Simulation summary

## Hf2CSe [R3m], (11-20) surface, 8.4 Å film
DFT (PBEsol) results
work function φ: 3.80 eV

## cubic Laves phase TiCo2, silver atom occupying a cobalt lattice site, 1 in 16
PET-OMat-S (machine-learned potential) results
substitution energy: 1.70 eV

## WTiSiGe3 [C2, No. 5]
PET-MAD-S 1.6 (machine-learned potential) results
Hill shear modulus: 105.3 GPa
Young's modulus E in the Hill approximation: 256.9 GPa
VRH Poisson's ratio: 0.220
longitudinal wave velocity of the polycrystalline aggregate: 5.741 km/s
isotropic aggregate VS: 3.439 km/s
elastic Debye temperature θD: 460.9 K

## Sr3Cu4Al2 [C2/m, No. 12], yttrium atom occupying a strontium lattice site (15-fold site), 1 in 9
PET-OMAD-S (machine-learned potential) results
substitution energy: -0.32 eV